{"formula": "TaGe2", "case": "(0001)-oriented slab, approximately 11 Å thick, with Al on the outermost Ge sites", "xc": "DFT (PBEsol)", "work function Φ [eV]": 4.2}
{"formula": "bcc W", "case": "(110) face, slab thickness = 9.0 Å", "xc": "DFT (LDA)", "remark": "doubtful: it includes the strain energy of another functional's geometry", "γ_surf [J/m^2]": 3.7, "observed": "W (Im-3m): mean surface energy = 2.9 J/m² (crystal-vapour)"}
{"formula": "4H-Ge", "case": "neutral lattice vacancy (VGe) (site 2 of 2), 32-atom supercell, elemental reference states", "xc": "DFT (PBE)", "energy of formation [eV]": 2.2}
{"formula": "PtPdSe2S2", "sg": "P-1", "case": "Br substituting for Se (next to 2 Pt and 1 Se), 25% Br", "xc": "r2SCAN+rVV10", "cell spin magnetic moment [μB]": 1, "largest local spin magnetic moment μ_spin [μB]": 0.329}
{"formula": "rock salt PbS", "case": "(001) face, slab thickness = 6.0 Å", "xc": "DFT (LDA)", "calculated VBM–CBM gap [eV]": 1.6, "observed": "bulk PbS (Fm-3m): band gap = 0.41 eV (bulk)"}
{"formula": "NiPtGeSi", "sg": "Pmn2_1, orthorhombic", "case": "(100) face, slab thickness = 3.5 Å", "xc": "DFT (PBEsol)", "work function Φ [eV]": 4.9}
{"formula": "TaWN2", "sg": "Imm2", "case": "(100) surface, 7.2 Å film", "xc": "PET-OMat-S (machine-learned potential)", "γ_surf [J/m^2]": 2.2}
{"formula": "antifluorite Na2O", "case": "(111) face, slab thickness = 12.8 Å", "xc": "DFT (PBE)", "calculated Eg (direct) [eV]": 1.727}
{"formula": "γ-GaSe", "case": "atomically thin sheet, 2L", "xc": "PET-OMat-S+D3(BJ) (machine-learned potential)", "cleavage energy [J/m^2]": 0.3}
{"formula": "ZrPI", "sg": "P3m1", "case": "sheet, 3 layers", "xc": "PBE+D3(BJ)", "⟨dNN⟩ [Å]": 2.696, "thickness between the outermost atoms [Å]": 15.93, "mean interlayer distance [Å]": 6.314}
{"formula": "TiCuNa2S4", "sg": "P-6m2, hexagonal", "case": "substitutional tantalum on the titanium site (TaTi), 1 out of 4", "xc": "DFT (PBEsol)", "remark": "doubtful", "D(E) averaged from about 0.4 eV below to about 0.4 eV above EF [states/eV per atom]": 0.516}
{"formula": "HfLi2Na6O6", "sg": "P1, triclinic", "xc": "DFT (PBEsol)", "density ρ [g/cm3]": 3.908, "⟨dNN⟩ [Å]": 2.099, "cell parameter a [Å]": 5.844, "unit-cell edge length b [Å]": 5.916, "lattice parameter c [Å]": 6.778, "mean interatomic distance between lithium and its 4 nearest neighbouring atoms [Å]": 2.082}